{"formula": "B3PAsSb", "sg": "Cm", "xc": "LDA", "orientationally averaged effective hole mass (harmonic average) [mₑ]": 0.255}
{"formula": "La1 Ni1", "sg": "Cmcm", "xc": "HSE06", "density of states within about 0.2 eV of the Fermi energy [states/eV per atom]": 0.668, "Fermi velocity averaged over the Fermi surface [10⁵ m/s]": 4.588}
{"formula": "tungsten digermanide", "sg": "I4/mmm", "case": "uniaxially strained by -0.5% along [110]", "xc": "r²SCAN", "frequency of the lowest Γ-point optical mode (negative values denote imaginary frequencies) [1/cm]": 167.1}
{"formula": "C1 Se2 Ta2", "sg": "R-3m", "xc": "rVV10", "computed band gap [eV]": 0.00}
{"formula": "ordered MgS0.5Se0.25Te0.25", "sg": "P4mm", "xc": "r²SCAN", "ρ_calc [g cm⁻³]": 3.658, "avg. NN distance rNN [Å]": 2.570, "length of lattice vector a [Å]": 3.872, "c lattice constant [Å]": 11.14, "mean distance d_avg of the 6 nearest atoms from the Mg site [Å]": 2.760}
{"formula": "N1 Pt6 Zn2", "sg": "Fm-3m", "case": "in the unit cell of Ni6Zn2N", "xc": "HISS", "density of states within about 0.2 eV of the Fermi energy [states/eV per atom]": 0.362}
{"formula": "ordered BaGaTa0.5Nb0.5O5", "sg": "P-1", "case": "+2.4% biaxial strain in (001), no Poisson relaxation", "xc": "r²SCAN", "frequency of the lowest Γ-point optical mode (negative values denote imaginary frequencies) [1/cm]": 63.74, "mean electronic dielectric constant ε∞": 4.172, "directionally averaged long-wavelength refractive index": 2.043}
{"formula": "Ca1 Cd1 O6 Sr4", "sg": "C2/m", "xc": "r²SCAN", "formation energy from the elements [eV/atom]": -2.71}